Calculated properties

Ta at the Ti position (Ta$_\text{Ti}$) in rutile TiO$_{2}$ (charge 0, spin 1/2, about C2v symmetry, nucleus: Ti with 6 O at 1.86 to 2.03 Å, 2.86 Å from the atom with the most spin, the lower in isotropic coupling's size of 2 such) was studied in r2SCAN on HSE06 geometries (remark: hardly checked against measurements for such a metal; the defect's images may have set the spin's place; much of the isotropic part may be the PAW potential's error; the orbital term is left out, and may be large; in a test radical the isotropic part was over 25% off the all-electron value), where its ⁴⁷Ti isotropic hyperfine coupling constant equals 1.23 MHz. Within r2SCAN meta-GGA, Ir at the B position (Ir$_\text{B}$) in cubic BAs is found to have a net atomic charge of Ir from Bader analysis, defect charge state +2 of -0.34 e, a net atomic charge of Ir from Bader analysis, defect charge state +1 of -0.42 e, a net atomic charge of Ir from Bader analysis, defect charge state 0 of -0.49 e and a net atomic charge of Ir from Bader analysis, defect charge state -1 of -0.60 e. Within detailed balance with unit sticking on r2SCAN+rVV10//rev-vdW-DF2, AlCl adsorbed on Al-terminated Ni2Al3(10-11) (remark: the same calculation in rev-vdW-DF2 missed its lab check on binding energies) is found to have a lg(k$_{des}$/s⁻¹) at T = 200 °C of -11.2, a lg(k$_{des}$/s⁻¹) at T = 300 °C of -6.5 and a lg(k$_{des}$/s⁻¹) at T = 400 °C of -3.3. a single Fe adatom at an A step (with a square microfacet) of Re(0001) was studied in transition-state theory on RPBE with r2SCAN+rVV10's prefactor (remark: the same calculation in r2SCAN+rVV10 missed its lab check on barriers; the prefactor is assumed, and may be tenfold off), where its interlayer mass-transport rate per path, exchange mechanism, downward, at 25 °C equals 2.5 s⁻¹, its interlayer mass-transport rate per path, exchange mechanism, downward, at 100 °C equals 660 s⁻¹, its interlayer mass-transport rate per path, exchange mechanism, downward, at 250 °C equals 380000 s⁻¹ and its interlayer mass-transport rate per path, exchange mechanism, downward, at 400 °C equals 1.3e+07 s⁻¹. Within rev-vdW-DF2, atomic I adsorbed on Al/Ir-terminated IrAl(110) precovered with 4.9 I per nm² (1.02 nm² cell) is found to have a minimum adsorbate–surface I–Ir distance of 2.77 Å and a minimum adsorbate–surface I–Al distance of 2.82 Å. Within harmonic transition-state theory on optB88-vdW//rev-vdW-DF2, RuH$_{2}$(PF$_{3}$)$_{4}$* → RuH(PF$_{3}$)$_{4}$* + H* on Al/Ru-terminated RuAl(110) (remark: the same calculation in rev-vdW-DF2 missed its lab check on barriers; a pose with a barely broken bond is lower; an earlier saddle may be higher; further bonds break past the saddle) is found to have a log10 k$_{fwd}$ (s⁻¹) at 200 °C of 12.9, a log10 k$_{fwd}$ (s⁻¹) at 300 °C of 12.9 and a log10 k$_{fwd}$ (s⁻¹) at 400 °C of 12.9. O at an interstitial site in amorphous Ga-Zn oxide (Ga:Zn = 1:2 at. ratio) (site stable as a peroxide at charge 0, O coordinated by Ga (1.94 Å) and Ga (1.94 Å), its partner O by Zn (2.05 Å) and Zn (2.06 Å)) was studied in HSE06 hybrid DFT (remark: a learned potential made the glass; not checked against measurements, and a related check on crystals missed; the RPA puts such levels lower in energy; one site in one model; a lower form exists; includes a lasting rearrangement of the glass), where its transition level (0/2−) below E$_{c}$ equals 1.56 eV. A surface Mg atom (bonded to 5 O, and to N of the adsorbate; 0.2 Å above the adsorbate-free surface's top heavy atom; one of 3 alike) beside intact adsorbed Sn(NMe2)4 on clean (100) surface of MgO (at a coverage of 0.71/nm²) was studied in HSE06 ΔSCF on r2SCAN+rVV10 geometries (remark: its lab check passed, but had no case like this; its calibration, in a metal, may not carry over), where its E$_{B}$(Mg 2p3/2) (adsorbate-free surface E$_{vac}$ = 0, calibrated to one experimental line) equals 53.56 eV. Within PBEsol ΔSCF on r2SCAN+rVV10 geometries, an O atom (in O4Ru; bonded to Ru; one of 2 alike) of reacted RuO4 (turned into CH3O4Ru (with CH3 from the slab, on Si)) on α-cristobalite SiO2(101) with 4.9 Si-CH3 per nm² (coverage 0.61 per nm²) (remark: not checked against measurements; other products may be lower; less sure, as electrons probably drifted into a level that the hole pulls down) is found to have a ΔBE(O 1s) vs. O bonded to Ru in RuO$_{4}$(g) of -2.48 eV. an interstitial H atom close to the interface of amorphous HfO$_{2}$ with single-layer MoS$_{2}$ (0.4 Å into the monolayer MoS2 from interface 2, bonded to 1 O at charge +1, bonded to 1 S at charge -1, Fermi level at the VBM of monolayer MoS2, against H2 molecules) was studied in HISS (remark: one site in one model; not checked against measurements), where its E$_{form}$(q = +1) equals -2.98 eV, its E$_{form}$(q = 0) equals 1.48 eV and its E$_{form}$(q = -1) equals 3.30 eV. Within LAK on r2SCAN geometries, an O atom (bonded to 4 In; 2.92 Å from the defect) at an O vacancy (charge 0; the missing O was bonded to 3 In and 1 Zn; nearest metals In at 2.1 Å, Zn at 2.1 Å, In at 2.1 Å, In at 2.4 Å and In at 3.8 Å) in amorphous In-Zn mixed oxide with a molar In-to-Zn ratio of 5:1 (remark: such values missed their lab check; a learned potential made the glass; it may ionize in a larger cell) is found to have a ¹⁷O QCC (C_Q) of -1.95 MHz. V adatom on free-standing O-doped 1H-WSe$_{2}$ monolayer (one upper-face Se replaced by O) was studied in r2SCAN+rVV10 (remark: not checked against measurements; the path crosses beside the opening; from below, a trap on the path costs more to leave; assumes that the spin changes freely), where its penetration barrier from above, relative to the landing site equals 1.83 eV and its activation energy for passing through the sheet from below, starting from the landing site equals 1.43 eV. Mn on Al's site in alpha-Al2O3 [R-3c] (charge +1, spin 3/2, about C3 symmetry, nucleus: Al with 6 O at 1.84 to 2.02 Å, 3.57 Å from the atom with the most spin, mean of 3 alike) was studied in DD-PBE0 on HSE06 geometries (remark: the isotropic part lacks core polarization), where its a$_{iso}$(²⁷Al) equals 1.45 MHz and its ²⁷Al anisotropic hyperfine constant b (A∥ = a + 2b) equals 0.54 MHz. The band of the wag of NH2 bonded to Al (mixed with the rock of NH2 bonded to Al; the higher in wavenumber of 2 such; one mode per cell) at the reacting site before the step N-H* + N-Hf(NH2)3* → (N)2Hf(NH2)2* + NH3 (earlier: HfCl4 binds at N-H and loses Cl as HCl, then NH3 replaces the grafted group's Cl with NH2, releasing HCl (three times)) on AlN(10-10), with one NH2 on each top Al and one H on each top N (0.9 nm² cell) was studied in r2SCAN+rVV10 (remark: not checked against measurements), where its IR intensity per cell with the field normal to the surface equals 2.6 km/mol. the reaction IrCp(CO)2* → IrCp(CO)* + CO* on Ir(111) was studied in rev-vdW-DF2 (remark: this method missed its lab check; an adsorbate's ring lies on the surface, and has nearly left its metal), where its activation energy (E$_{a}$) relative to the adsorbed reactant state equals 0.32 eV. Within HSE06 + a hydrogenic model with r2SCAN's band mass, N at the Te position (N$_\text{Te}$) in rhombohedral Bi$_{2}$Te$_{3}$ (at the 6c lattice site, which has 3 bismuth and 2 tellurium atoms as neighbours (mean distance 3.36 Å)) (remark: spin-orbit coupling matters here, and is left out; this method missed its lab check) is found to have an acceptor ionization energy (0/1−) of 0.00 eV and an acceptor level (0/1−) below E$_{c}$ of 0.86 eV. Within r2SCAN+rVV10, a single Al adatom at an A step (with a square microfacet) of Os(0001) is found to have a shortest distance to an Os atom at the bottom of the step of 2.57 Å, a QTAIM charge at the foot of the step of 1.52 e and a Hirshfeld spin moment, absolute value, at the step's foot of 0.00 μB. the gas-phase conversion of MoBr$_{4}$ to Mo(SiCl$_{3}$)Br$_{3}$ via silylation by Si$_{2}$Cl$_{6}$ with release of SiBrCl$_{3}$ was studied in r2SCAN-D4//ωB97X-D3(BJ) (remark: not checked against measurements), where its 298 K reaction enthalpy equals 7.0 kJ mol⁻¹. an antiparallel MgCl$_{2}$/SnS$_{2}$ heterobilayer with AbC AcB stacking (MgCl$_{2}$ on top) (stacking sequence read from the bottom up, capital letters denote anions, lattice-matched by strain) was studied in r2SCAN+rVV10 (remark: not checked against measurements), where its perpendicular distance between facing atomic planes of neighbouring layers equals 3.149 Å, its electrostatic potential difference (vacuum above minus vacuum below) equals 81.3 mV, its interlayer shear frequency ω$_{S}$ in the rigid-layer model equals 18.5 cm^-1, its layer-breathing mode (LBM) frequency for rigid layers equals 37.2 cm^-1 and its transferred electron density Δn (bottom layer → top layer) equals -2.31 ×10¹² cm⁻². Within LAK on r2SCAN geometries, an O atom (bonded to 3 In and 1 Zn at 1.93 to 2.55 Å) in In-Ga-Zn oxide (amorphous, 3:2:1 metal atomic ratio) (quenched, defect-free, sample ID 6) (remark: such values missed their lab check; a learned potential made the glass) is found to have a ¹⁷O QCC (C_Q) of 3.11 MHz. An O atom (bonded to 3 Hf at 1.98 to 2.18 Å; 5.1 Å from the defect's centre; 3.3 Å into the amorphous HfO2 from the interface) at a Se vacancy with added 2 F (charge -1; spin moment 1 μB; 1.3 Å into the monolayer WSe2 from the interface) in a stack of amorphous HfO2 on monolayer WSe2 was studied in PBEsol ΔSCF on HSE06+D3(BJ) geometries (remark: atoms' shifts narrowly missed their lab check; one small model of the interface; the mean of any spin-split line), where its O 1s core-level shift with respect to the mean binding energy in the interior of a-HfO$_{2}$ without the defect equals -0.13 eV. A F interstitial defect (F$_\text{i}$) in Nb$_{4}$N$_{3}$ [I4/mmm, tetragonal] (F_N plus the kicked-out N atom, p_F$_{2}$ = 1 bar, competing compounds not considered) was studied in r2SCAN meta-GGA (remark: not checked against measurements; the lowest interstitial has a host atom off its site, which may take a high barrier to reach; beyond the dilute limit, so only a formal value), where its log10 of the equilibrium concentration of dissolved F in atoms per host atom at 100 °C equals 11.5, its log10 of the equilibrium concentration of dissolved F in atoms per host atom at 400 °C equals 4.7 and its log10 of the equilibrium concentration of dissolved F in atoms per host atom at 800 °C equals 1.6. As on Ga's site next to a vacancy of Ga in zinc-blende GaAs [F-43m] (net spin 2 μB at charge +1 and 1 μB at charge 0) was studied in HSE06 + one-dimensional multiphonon theory (remark: the same atoms are lower as another defect; the spin is unsure; the carrier changes its orbital on the way; from an extrapolated curve; near or past the s-wave limit, so it only shows fast capture; such values missed their lab check badly, and real capture can be far faster), where its hole-capture cross section of the 0 charge state at 300 K, direct multiphonon process equals 5.7e-14 cm², its hole-capture cross section of the 0 charge state at 150 K, direct multiphonon process equals 1.1e-13 cm², its hole-capture cross section of the 0 charge state at 450 K, direct multiphonon process equals 3.9e-14 cm², its direct multiphonon rate coefficient for hole capture at T = 300 K into the defect with initial charge q = 0 equals 8.7e-07 cm³/s and its apparent activation energy E$_{σ}$ for hole capture at charge 0, from the cross-section near 300 K equals -0.02 eV. Within rev-vdW-DF2//r2SCAN+rVV10, the etch step *AsH + HCl(g) → Cl (on 1 In) + *AsH-H (HCl splitting its H-Cl bond; once the site has reacted with 1 HCl) on bare In$_{0.5}$Ga$_{0.5}$As(110) slab (1.46 nm² slab model) (remark: not checked against measurements; the alloy is an ordered stand-in) is found to have a pre-reaction adsorption energy (negative = favorable) of -0.70 eV and a reaction energy ΔE$_{r}$ (product relative to isolated reactants) of -0.39 eV.